First-principles data

Mn₂Pd₈Pt (space group No. 12) | r2SCAN | electron occupation of the 3d subshell per manganese atom 5.4 | DOS-weighted average of E − E_F over occupied Mn 3d states -3.00 eV | electron occupation of the 4d subshell per palladium atom 9.3 | DOS-weighted average of E − E_F over occupied Pd 4d states -2.62 eV | electron occupation of the 5d subshell per platinum atom 9.0 | DOS-weighted average of E − E_F over occupied Pt 5d states -2.76 eV
Zn₁₄GaAl (space group No. 123) | r2SCAN | electron occupation of the 3p subshell per aluminum atom 3.4 | DOS-weighted average of E − E_F over occupied Al 3p states -4.18 eV
K2CuCl3 (space group Pnma) | r2SCAN+rVV10 | electron occupation of the 3p subshell per potassium atom 6.0 | occupied K 3p band center relative to the valence band maximum -13.48 eV | electron occupation of the 3d subshell per copper atom 9.9 | occupied Cu 3d band center relative to the valence band maximum -0.59 eV | electron occupation of the 3p subshell per chlorine atom 5.7 | occupied Cl 3p band center relative to the valence band maximum -3.70 eV
C₁₁H₁₆O₅ (space group No. 2) | r2SCAN+rVV10 | electron occupation of the 2p subshell per carbon atom 2.7 | occupied C 2p band center relative to the valence band maximum -5.00 eV | electron occupation of the 1s subshell per hydrogen atom 0.7 | occupied H 1s band center relative to the valence band maximum -4.83 eV | electron occupation of the 2p subshell per oxygen atom 4.4 | occupied O 2p band center relative to the valence band maximum -3.65 eV
Na₅SrBr₇ (space group No. 63) | r2SCAN+rVV10 | electron occupation of the 4p subshell per bromine atom 5.8 | occupied Br 4p band center relative to the valence band maximum -1.08 eV
Sr₂In₃Sn₃ (space group No. 47) | r2SCAN | electron occupation of the 5s subshell per indium atom 1.4 | DOS-weighted average of E − E_F over occupied In 5s states -4.86 eV | electron occupation of the 5p subshell per indium atom 2.0 | DOS-weighted average of E − E_F over occupied In 5p states -2.66 eV | electron occupation of the 5s subshell per tin atom 1.6 | DOS-weighted average of E − E_F over occupied Sn 5s states -6.80 eV
La3YPt8 (space group R3m) | r2SCAN | electron occupation of the 5d subshell per platinum atom 8.9 | DOS-weighted average of E − E_F over occupied Pt 5d states -3.58 eV
RhPd₃B₂ (space group No. 12) | r2SCAN | electron occupation of the 4d subshell per rhodium atom 8.2 | DOS-weighted average of E − E_F over occupied Rh 4d states -3.29 eV | electron occupation of the 4d subshell per palladium atom 9.2 | DOS-weighted average of E − E_F over occupied Pd 4d states -3.49 eV | electron occupation of the 2p subshell per boron atom 2.3 | DOS-weighted average of E − E_F over occupied B 2p states -4.79 eV
Y₃Pt₄Si₄ (space group No. 71) | r2SCAN | electron occupation of the 4d subshell per yttrium atom 2.2 | DOS-weighted average of E − E_F over occupied Y 4d states -3.07 eV | electron occupation of the 5d subshell per platinum atom 8.9 | DOS-weighted average of E − E_F over occupied Pt 5d states -4.10 eV | electron occupation of the 3p subshell per silicon atom 3.0 | DOS-weighted average of E − E_F over occupied Si 3p states -3.70 eV
NaTl₂InCl₄ (space group No. 10) | r2SCAN+rVV10 | electron occupation of the 6s subshell per thallium atom 1.9 | occupied Tl 6s band center relative to the valence band maximum -4.79 eV | electron occupation of the 6p subshell per thallium atom 0.8 | electron occupation of the 5s subshell per indium atom 1.9 | occupied In 5s band center relative to the valence band maximum -2.65 eV | electron occupation of the 5p subshell per indium atom 0.8
Ba₂Ge₂Te₅ (space group No. 33) | r2SCAN+rVV10 | electron occupation of the 5p subshell per barium atom 6.0 | occupied Ba 5p band center relative to the valence band maximum -13.12 eV | electron occupation of the 4s subshell per germanium atom 1.4 | occupied Ge 4s band center relative to the valence band maximum -9.01 eV | electron occupation of the 4p subshell per germanium atom 2.5 | electron occupation of the 5s subshell per tellurium atom 1.8
Sr₂NdBiO₆ (space group No. 14) | r2SCAN | electron occupation of the 5d subshell per neodymium atom 1.3 | occupied Nd 5d band center relative to the valence band maximum -1.90 eV | electron occupation of the 6s subshell per bismuth atom 1.0 | occupied Bi 6s band center relative to the valence band maximum -7.95 eV | electron occupation of the 6p subshell per bismuth atom 1.1 | occupied Bi 6p band center relative to the valence band maximum -3.33 eV
Ce2RhN3 (space group Immm) | r2SCAN | electron occupation of the 5d subshell per cerium atom 1.7 | DOS-weighted average of E − E_F over occupied Ce 5d states -3.43 eV | electron occupation of the 4f subshell per cerium atom 1.0 | DOS-weighted average of E − E_F over occupied Ce 4f states -1.57 eV | electron occupation of the 4d subshell per rhodium atom 7.6 | DOS-weighted average of E − E_F over occupied Rh 4d states -3.11 eV
La₂ScIn₃ (space group No. 123) | r2SCAN | electron occupation of the 5d subshell per lanthanum atom 2.2 | DOS-weighted average of E − E_F over occupied La 5d states -1.75 eV | electron occupation of the 4f subshell per lanthanum atom 0.1 | DOS-weighted average of E − E_F over occupied La 4f states -1.03 eV | electron occupation of the 3d subshell per scandium atom 1.8 | DOS-weighted average of E − E_F over occupied Sc 3d states -1.63 eV
Cu₂ZnSnSe₂S₂ (space group No. 42) | r2SCAN | electron occupation of the 5p subshell per tin atom 2.0 | electron occupation of the 4p subshell per selenium atom 4.8 | occupied Se 4p band center relative to the valence band maximum -3.73 eV | electron occupation of the 3p subshell per sulfur atom 4.9 | occupied S 3p band center relative to the valence band maximum -4.30 eV
La₂MnRh₃Ge₄ (space group No. 115) | r2SCAN | electron occupation of the 5d subshell per lanthanum atom 2.1 | DOS-weighted average of E − E_F over occupied La 5d states -2.54 eV | electron occupation of the 4f subshell per lanthanum atom 0.2 | DOS-weighted average of E − E_F over occupied La 4f states -1.73 eV | electron occupation of the 3d subshell per manganese atom 5.5 | DOS-weighted average of E − E_F over occupied Mn 3d states -3.09 eV
Y5RuZn4 (space group P4/mmm) | r2SCAN | electron occupation of the 4d subshell per yttrium atom 2.4 | DOS-weighted average of E − E_F over occupied Y 4d states -1.76 eV | electron occupation of the 4d subshell per ruthenium atom 7.5 | DOS-weighted average of E − E_F over occupied Ru 4d states -1.70 eV | electron occupation of the 3d subshell per zinc atom 9.9 | DOS-weighted average of E − E_F over occupied Zn 3d states -7.20 eV
Mg₁₆Zn₁₂Sn (space group No. 8) | r2SCAN | electron occupation of the 3d subshell per zinc atom 10 | DOS-weighted average of E − E_F over occupied Zn 3d states -7.66 eV | electron occupation of the 5s subshell per tin atom 1.8 | DOS-weighted average of E − E_F over occupied Sn 5s states -7.79 eV | electron occupation of the 5p subshell per tin atom 4.2 | DOS-weighted average of E − E_F over occupied Sn 5p states -3.28 eV
AgMn(SeO4)2 (space group P-1) | r2SCAN | electron occupation of the 2p subshell per oxygen atom 4.9 | occupied O 2p band center relative to the valence band maximum -3.68 eV
B2 MgTl (space group No. 221) | r2SCAN | electron occupation of the 6s subshell per thallium atom 1.7 | DOS-weighted average of E − E_F over occupied Tl 6s states -6.33 eV | electron occupation of the 6p subshell per thallium atom 2.6 | DOS-weighted average of E − E_F over occupied Tl 6p states -2.77 eV
C₁₆H₁₀HgN₄O₂ (space group No. 2) | r2SCAN+rVV10 | electron occupation of the 2p subshell per nitrogen atom 3.6 | occupied N 2p band center relative to the valence band maximum -4.77 eV | electron occupation of the 1s subshell per hydrogen atom 0.7 | occupied H 1s band center relative to the valence band maximum -6.02 eV
Tl3PaPu2Te6 (space group C2/m) | r2SCAN+rVV10 | electron occupation of the 6s subshell per thallium atom 1.9 | DOS-weighted average of E − E_F over occupied Tl 6s states -5.65 eV | electron occupation of the 6p subshell per thallium atom 1.0 | electron occupation of the 6d subshell per protactinium atom 2.5 | electron occupation of the 5f subshell per protactinium atom 1.8 | DOS-weighted average of E − E_F over occupied Pa 5f states -1.00 eV
C₉H₃FMn₂O₆ (space group No. 15) | r2SCAN+rVV10 | electron occupation of the 3d subshell per manganese atom 5.2 | occupied Mn 3d band center relative to the valence band maximum -1.83 eV | electron occupation of the 1s subshell per hydrogen atom 0.6 | occupied H 1s band center relative to the valence band maximum -6.39 eV | electron occupation of the 2p subshell per carbon atom 2.3 | occupied C 2p band center relative to the valence band maximum -5.89 eV
LaYAlGe (space group No. 38) | r2SCAN | electron occupation of the 5d subshell per lanthanum atom 2.3 | DOS-weighted average of E − E_F over occupied La 5d states -1.65 eV | electron occupation of the 4f subshell per lanthanum atom 0.1 | DOS-weighted average of E − E_F over occupied La 4f states -1.41 eV | electron occupation of the 4d subshell per yttrium atom 1.9 | DOS-weighted average of E − E_F over occupied Y 4d states -1.74 eV
Sc₄CuAg₃ (space group No. 123) | r2SCAN | electron occupation of the 3d subshell per scandium atom 1.9 | DOS-weighted average of E − E_F over occupied Sc 3d states -1.76 eV | electron occupation of the 3d subshell per copper atom 9.7 | DOS-weighted average of E − E_F over occupied Cu 3d states -3.27 eV | electron occupation of the 4d subshell per silver atom 9.7 | DOS-weighted average of E − E_F over occupied Ag 4d states -5.39 eV
Sc₄Nb₂N₃S₃ (space group No. 15) | r2SCAN | electron occupation of the 3p subshell per sulfur atom 4.7 | DOS-weighted average of E − E_F over occupied S 3p states -5.22 eV
BaAu2Ge2 (space group P4/nmm) | r2SCAN | electron occupation of the 5p subshell per barium atom 6.0 | DOS-weighted average of E − E_F over occupied Ba 5p states -13.39 eV | electron occupation of the 5d subshell per gold atom 9.6 | DOS-weighted average of E − E_F over occupied Au 5d states -4.90 eV | electron occupation of the 4s subshell per germanium atom 1.7 | DOS-weighted average of E − E_F over occupied Ge 4s states -8.29 eV
Cs₃SrPu₂Cl₉ (space group No. 164) | r2SCAN+U | electron occupation of the 5p subshell per cesium atom 6.0 | occupied Cs 5p band center relative to the valence band maximum -11.29 eV | electron occupation of the 6d subshell per plutonium atom 1.0 | occupied Pu 6d band center relative to the valence band maximum -6.29 eV | electron occupation of the 5f subshell per plutonium atom 6.0 | occupied Pu 5f band center relative to the valence band maximum -0.45 eV
Sr₂YbSbBr₃ (space group No. 123) | r2SCAN+rVV10 | electron occupation of the 5d subshell per ytterbium atom 1.2 | occupied Yb 5d band center relative to the valence band maximum -4.35 eV | electron occupation of the 4f subshell per ytterbium atom 13.9 | occupied Yb 4f band center relative to the valence band maximum -0.08 eV | electron occupation of the 5s subshell per antimony atom 1.6 | occupied Sb 5s band center relative to the valence band maximum -9.34 eV
Ti₄Ga₅Al (space group No. 83) | r2SCAN | electron occupation of the 3p subshell per aluminum atom 2.0 | DOS-weighted average of E − E_F over occupied Al 3p states -4.29 eV
TlPbRuCl6 (space group P-31c) | r2SCAN+rVV10 | electron occupation of the 4d subshell per ruthenium atom 6.6 | occupied Ru 4d band center relative to the valence band maximum -2.56 eV | electron occupation of the 3p subshell per chlorine atom 5.4 | occupied Cl 3p band center relative to the valence band maximum -3.56 eV
Cs₂PaSe₃ (space group No. 12) | r2SCAN+rVV10 | electron occupation of the 5p subshell per cesium atom 6.0 | occupied Cs 5p band center relative to the valence band maximum -9.40 eV | electron occupation of the 6d subshell per protactinium atom 2.3 | electron occupation of the 5f subshell per protactinium atom 1.8 | occupied Pa 5f band center relative to the valence band maximum -0.90 eV | electron occupation of the 4p subshell per selenium atom 4.8